1. bare (100) face of TiN vs. amorphous HfO$_2$ with 6.7 OH per nm², initial uptake of MoO2Cl2 after the inhibitor 3-hexyne (100 Pa; a full layer wherever it stays), precursor gas at 10 Pa: transition-state theory on r²SCAN+rVV10 (no better than guessing on published processes) (remark: this method missed its lab check on sticking probabilities; first steps on ideal surfaces, not a film's selectivity; one patch of a glass that a learned potential made; this approach missed its lab check on selectivity; uptake on TiN(100) is rough) log10 of the uptake rate on TiN(100) over that on HfO2 (250 °C) 0.0, log10 of the uptake rate on TiN(100) over that on HfO2 (400 °C) 0.0, log10 of the uptake rate on TiN(100) over that on HfO2 (550 °C) 0.0